[GLLB-SC] CdSiP2 (I-42d): calculated ΔEg (smallest vertical gap minus band gap, GLLB-SC) = 0.00 eV